Computed values

formula	symmetry	theory	mean distance from Ta to its nearest neighbour [Å]
Ta3S2O2	Pm	PBE	2.159